Simulation summary

[PET-OMat-S (machine-learned potential)] InAl4PSb4 (I-4), at 1 GPa: bulk modulus B = 56 GPa
[HISS] AlFe3Pt12 (P4/mmm), +2.25% biaxial strain parallel to (001), zero out-of-plane strain: theoretical Eg = 0.00 eV